Computed values

half-monolayer O on Mo(110), (2×1) structure with O in threefold-coordinated hollow sites, recoil ejection of Mo from the surface, kick along the outward normal to Mo, 10 Mo-Mo and 2 Mo-O bonds to the surface, 1.12 Å below the highest atom, 1.12 nm² cell at 0 K, one trajectory at 11.75 eV recoil by r2SCAN molecular dynamics -> outward normal displacement of Mo at t = 10.6 fs 0.50 Å, outward normal displacement of Mo at t = 23.12 fs 1.04 Å, outward normal displacement of Mo at t = 36.78 fs 1.57 Å, outward normal displacement of Mo at t = 49.12 fs 2.01 Å, outward normal displacement of Mo at t = 65.78 fs 2.54 Å, outward normal displacement of Mo at t = 83.78 fs 3.03 Å